DFT results

Na2SrS2 (P-3m1, no. 164)
functional: PET-MAD-S 1.6 (machine-learned potential)
lowest optical phonon at the zone centre (negative if imaginary): 126.4 cm⁻¹
mean lattice thermal conductivity at 300 K: 4.285 W/(m K)
lattice thermal conductivity across the c axis at 300 K: 4.716 W/(m K)
lattice thermal conductivity along the c axis at 300 K: 3.423 W/(m K)
mean lattice thermal conductivity at 300 K with a single isotope of each element: 4.298 W/(m K)

Hf2AlN (R-3m, no. 166)
functional: SevenNet-0 (machine-learned potential)
lowest optical phonon at the zone centre (negative if imaginary): 93.97 cm⁻¹

Mg3ZnO4 (C2/m, no. 12), ε_biax = -0.75% in the (100) plane
functional: DFT (PBEsol)
lowest optical phonon at the zone centre (negative if imaginary): 155.5 cm⁻¹
mean lattice thermal conductivity at 300 K: 15.19 W/(m K)
mean lattice thermal conductivity at 300 K with a single isotope of each element: 15.83 W/(m K)

YNiHgSn2 (I-4m2)
functional: HISS
lowest optical phonon at the zone centre (negative if imaginary): -40.68 cm⁻¹

HfSe (P63/mmc), on the lattice of TiSe
functional: HISS
lowest optical phonon at the zone centre (negative if imaginary): 164.3 cm⁻¹

LaRu2 (Fd-3m, no. 227), in the unit cell of LaCo2
functional: HSE06 hybrid DFT
lowest optical phonon at the zone centre (negative if imaginary): -45.44 cm⁻¹

Ti2ZnGe3 (Amm2), +1% biaxial strain in the (100) plane
functional: DFT (PBEsol)
lowest optical phonon at the zone centre (negative if imaginary): 88.06 cm⁻¹

rock-salt indium monoarsenide (Fm-3m, no. 225), ε_biax = +1% in the (001) plane
functional: PET-OMat-S (machine-learned potential)
lowest optical phonon at the zone centre (negative if imaginary): 77.14 cm⁻¹

Pd5AuAg2 (P2/m)
functional: HSE06 hybrid DFT
lowest optical phonon at the zone centre (negative if imaginary): 55.08 cm⁻¹

Y2Fe2CSi2 (C2/m, no. 12), under 4.5 GPa pressure
functional: DFT (PBEsol)
lowest optical phonon at the zone centre (negative if imaginary): 155.0 cm⁻¹

Al5Ge3 (P1, no. 1)
functional: r2SCAN meta-GGA
remark: doubtful: it relaxed to a cell whose proportions differ from the given one's by over 8%
lowest optical phonon at the zone centre (negative if imaginary): 62.78 cm⁻¹

GeF4 (tetrafluorogermane) (I-43m, no. 217), under 2 GPa pressure
functional: MACE-MPA-0+D3(BJ) (machine-learned potential)
lowest optical phonon at the zone centre (negative if imaginary): 129.2 cm⁻¹

CuCdGaS3 (Cm, no. 8)
functional: DFT-LDA
lowest optical phonon at the zone centre (negative if imaginary): 56.56 cm⁻¹

InSbS4 (C2/m, no. 12)
functional: PET-OMAD-S (machine-learned potential)
lowest optical phonon at the zone centre (negative if imaginary): 65.46 cm⁻¹

Sn3NO4F3 (R3, no. 146)
functional: HSE06 hybrid DFT
lowest optical phonon at the zone centre (negative if imaginary): 43.07 cm⁻¹

CaMgO2 (Pmmn)
functional: r2SCAN meta-GGA
lowest optical phonon at the zone centre (negative if imaginary): 102.5 cm⁻¹
mean electronic relative permittivity: 3.371
long-wavelength refractive index (mean over directions): 1.836

MgMnCo4Au2N2 (I4/mmm)
functional: PET-OMat-S (machine-learned potential)
lowest optical phonon at the zone centre (negative if imaginary): 54.94 cm⁻¹

Ba4PtP (P2/m), +1% biaxial strain in the (010) plane
functional: MACE-MPA-0 (machine-learned potential)
lowest optical phonon at the zone centre (negative if imaginary): 43.73 cm⁻¹

Co2FeSi (Fm-3m, no. 225), uniaxial strain ε = -3.6% along [001]
functional: r2SCAN meta-GGA
lowest optical phonon at the zone centre (negative if imaginary): 264.5 cm⁻¹

CdZn4SeTe4 (R3m, no. 160)
functional: HISS
lowest optical phonon at the zone centre (negative if imaginary): 28.80 cm⁻¹

Cu2ZnGeS3Te (Cm, no. 8)
functional: N12
lowest optical phonon at the zone centre (negative if imaginary): 72.69 cm⁻¹

AgAuSn2 (P4/mmm)
functional: DFT-LDA
lowest optical phonon at the zone centre (negative if imaginary): 38.49 cm⁻¹

Y3Ir2CuAl3 (P-62m, no. 189)
functional: MACE-MPA-0 (machine-learned potential)
lowest optical phonon at the zone centre (negative if imaginary): 68.36 cm⁻¹

Rb2TlInO4 (P2/m, no. 10), ε_biax = -2% in the (010) plane
functional: DFT (PBEsol)
lowest optical phonon at the zone centre (negative if imaginary): 77.58 cm⁻¹
mean electronic relative permittivity: 4.664
long-wavelength refractive index (mean over directions): 2.160